compound	system	theory	remark	E_b (>0 bound) vs. interstitial H at 9.1 Å in In₀.₅Ga₀.₅As, E_F = E_VBM(In₀.₅Ga₀.₅As) [eV]	binding energy (bound if positive) versus interstitial H at a depth of 9.1 Å in In₀.₅Ga₀.₅As, Fermi energy at mid-gap of In₀.₅Ga₀.₅As [eV]	H binding energy, interstitial reference 9.1 Å into the In₀.₅Ga₀.₅As (positive = bound), n-type limit with E_F at the In₀.₅Ga₀.₅As CBM [eV]
a regular As-As bond with added H near the interface of Al2O3 on As-terminated In0.5Ga0.5As(001)	1.2 Å into the In0.5Ga0.5As from interface 2, the lower As-terminated (001) face of In0.5Ga0.5As against Al2O3	HSE06	one site in one model; a lower state of another sort isn't counted; the passivant doesn't stay bonded at the defect; not checked against measurements	1.35	1.35	1.35